When a Pb atom occupying an In lattice site in InSc$_2$Se (space group P6$_3$/mmc, no. 194) (1/8 substitution) is calculated with r²SCAN+rVV10, the N(E) within ~0.4 eV of E$_F$ is 0.528 states/eV per atom.